1. SiI2N(CH3)2 on Si/Ti-terminated Ti5Si3(0001): optB88-vdW//rev-vdW-DF2 (remark: the same calculation in rev-vdW-DF2 missed its lab check; the program warned about an electronic state; some starts fell apart, so it may be short-lived) formation energy relative to CH4(g), NH3(g), SiH4(g), HI(g) and H2(g) -3.64 eV
2. HBr on hydroxylated m-ZrO2(-111) (2.3 terminal OH, 2.3 bridging OH, 2.3 H2O per nm²), non-dissociative adsorption, θ = 0.75 nm⁻²: r²SCAN+rVV10 (remark: at best metastable, as a reacted form is lower in r2SCAN+rVV10) deformation energy of the surface 0.04 eV, adsorbate distortion energy 0.00 eV, E_int between the deformed adsorbate and surface -0.47 eV, dispersion component of the adsorption energy from the nonlocal correlation functional -0.19 eV, change in zero-point energy upon adsorption 0.04 eV, highest harmonic ν̃ of the adsorbate 2580 cm⁻¹
3. ordered Hf0.5Zr0.5O2 (#7), S substituting for O, polar orthorhombic phase, Hf and Zr in alternate (001) planes, charge +1, spin 1/2, on the O site with 2 Hf and 1 Zr at a mean 2.11 Å, about C1 symmetry, nucleus: O with 2 Hf at 2.15 to 2.25 Å and 2 Zr at 2.18 to 2.23 Å, 2.88 Å from the atom with the most spin: r²SCAN on HSE06 geometries (remark: this charge is never the stable one; in a test radical the isotropic part was over 25% off the all-electron value) isotropic part of the ¹⁷O hyperfine tensor -7.08 MHz, axial component of the ¹⁷O hyperfine tensor, (A∥ − A_iso)/2 -3.49 MHz
4. a-InGaZnO (In:Ga:Zn = 3:2:1), O atom (of those within 4 Å) whose 1s level changes most at an O vacancy (charge +2): r²SCAN (remark: such values missed their lab check; a learned potential made the glass; some sites aren't minima in HSE06; some sites include a lasting rearrangement of the glass) magnitude of the ¹⁷O quadrupole coupling constant C_Q (e²qQ/h), mean of 3 sites bonded to 3 In 4.81 MHz, average absolute ¹⁷O quadrupole coupling constant C_Q for the 4 sites where O is bonded to 3 In and 1 Ga 2.74 MHz, magnitude of the ¹⁷O quadrupole coupling constant C_Q (e²qQ/h), mean of 3 sites bonded to 4 In 3.20 MHz, average absolute ¹⁷O quadrupole coupling constant C_Q for the 3 sites where O is bonded to 1 In and 2 Ga 6.11 MHz, size of the quadrupole coupling C_Q of ¹⁷O, mean over the 5 sites where it's bonded to 1 In, 1 Ga and 1 Zn 4.68 MHz, size of the quadrupole coupling C_Q of ¹⁷O, mean over the 3 sites where it's bonded to 1 In, 1 Ga and 2 Zn 3.35 MHz
5. Pca2₁ ZrO2 with 6.25% Mg on cation sites, compensated by vacancies on 3.12% of O sites, (001) film with ε_xx = ε_yy = +2% in the film plane, one Zr30Mg2O62 SQS supercell, all polar units switched together via the tetragonal phase: r²SCAN+rVV10 (remark: not checked against measurements; the tetragonal structure is distorted) energy barrier for polarization reversal 15.2 meV per formula unit, relative energy of the reversed state (initial state = 0, dopants not redistributed) 2.0 meV per formula unit, ½ΔP on switching, c-axis component 37.9 μC/cm²
6. a-InGaZnO (In:Ga:Zn = 1:4:1), H atom (of a hydroxyl; nearest O at 1.002 and 1.77 Å; its O has Ga at 1.97 Å (which has 4 O), Ga at 2.04 Å (4 O), Zn at 2.09 Å (4 O)) at interstitial H (charge -1; as a hydroxyl; nearest metals Ga at 2.3 Å, Zn at 2.6 Å, Ga at 2.6 Å, In at 2.8 Å and Zn at 2.9 Å): HSE06 on r²SCAN geometries (remark: such values missed their lab check, which had only other elements; a learned potential made the glass; metals trap two of the electrons, and in HSE06 such forms are almost never as stable as charge +1; includes a lasting rearrangement of the glass) ²H quadrupole coupling C_Q (eQV_zz/h) 0.197 MHz, electric-field-gradient (EFG) asymmetry η 0.06
7. P on C's site with added H near the interface of SiO2 on the polar faces of 4H-SiC, 3.8 Å into the 4H-SiC from interface 1, the Si face, (0001), of 4H-SiC against SiO2: HSE06 (remark: one site in one model; the passivant doesn't stay bonded at the defect; not checked against measurements) ΔE_b (positive if bound) with respect to H_i 7.0 Å deep in the 4H-SiC, E_F = E_VBM(4H-SiC) -0.27 eV, binding energy (bound if positive) versus interstitial H at a depth of 7.0 Å in 4H-SiC, Fermi energy at mid-gap of 4H-SiC 0.18 eV, binding energy (positive if bound) relative to interstitial H 7.0 Å into the 4H-SiC, Fermi level at the CBM of 4H-SiC 0.63 eV
8. bare Ag(111), band of the antisymmetric deformation of CH3 bonded to Si (mixed with the antisymmetric deformation of CH3 bonded to N; 6 modes per cell) at the reacting site after the step SiMe3(NMe2) → SiMe3* + NMe2*, 1.2 nm² cell: rev-vdW-DF2 (remark: such values missed their lab check in r2SCAN+rVV10; the product may have lower forms) intensity-weighted mean harmonic frequency 1397 cm⁻¹
9. rock salt AlN with Ca on 25% of the cation sites and Ge on 25% of the cation sites, stress-free, one quasi-random Al24Ca12Ge12N48 cell: HSE06 on r²SCAN+rVV10 geometries (remark: this method missed its lab check) calculated bandgap (counting any defect levels) 2.92 eV
10. pristine Ir(111) slab, band of the O-H stretch of OH bonded to two Ir (one mode per cell) at the reacting site before the step OH* → O* + H* (earlier: OH is adsorbed alone), cell area 1.0 nm²: r²SCAN+rVV10 avg. bond length (stretching bonds) 0.971 Å, Cartesian interatomic force constant along the bond 45.8 eV/Å²
11. Co(tmeda)Cl2 + NH2 → Co(CH3N(CH2)CH2CH2N(CH3)CH3)Cl2 + NH3 in the gas phase, tmeda: tetramethylethylenediamine: ωB97M-V//ωB97X-D3(BJ) (remark: this method missed its lab check on transition metals' reaction enthalpies; spin-contaminated) enthalpy of reaction at 298 K -82.2 kJ mol⁻¹, ΔG_r at 1 bar and 100 °C -79.1 kJ mol⁻¹, ΔG_r at 1 bar and 200 °C -78.4 kJ mol⁻¹, ΔG_r at 1 bar and 300 °C -77.7 kJ mol⁻¹, ΔG_r at 1 bar and 400 °C -77.0 kJ mol⁻¹
12. V on Ta's site in amorphous Ta2N, mean over sites: PBEsol on r²SCAN geometries (remark: not checked against measurements; a learned potential made the glass; sites were chosen for an easy hop of the host's atom) dopant–vacancy pair binding energy, adjacent Ta vacancy, positive if attractive -0.15 eV, energy barrier for hopping into an adjacent Ta vacancy 0.57 eV, activation energy offset from tantalum self-diffusion by vacancy hopping (migration energy difference minus vacancy binding energy) 0.03 eV